Computed values

Compound  Case  Method  Remark  Result
N on O's site with added H near the interface of amorphous SiO2 on amorphous InGaZnO4 (model 2)  1.8 Å deep in a-SiO2, measured from interface 1  HSE06  one site in one model; the passivant doesn't stay bonded at the defect; this method missed its lab check  isotropic HFCC (14N) of the atom with the largest spin population, charge state +1 27.3 MHz
N-decorated O vacancy near the interface of amorphous Al2O3 on amorphous InGaZnO4  2.5 Å deep in a-InGaZnO4, measured from interface 2  HSE06  one site in one model; this method missed its lab check  isotropic HFCC (14N) of the atom with the largest spin population, charge state +2 44.2 MHz